Computed values

According to the study of a defect (r²SCAN, against HSE06's band edges, with one trapped carrier's self-interaction removed), Ga at the Ge position in GeS2 [I41/acd, no. 142] has a dopant defect formation energy with EF at the centre of the gap of 0.38 eV.
At the DFT (r2SCAN) level, interstitial H in Ba3Pd8Hg [R3m] shows a H–host binding energy for a single guest atom of 0.45 eV, a volume occupied by a single inserted H atom of 6.9 Å³ and a difference in total cell magnetic moment (with minus without one interstitial H atom) of 0.00 Bohr magnetons.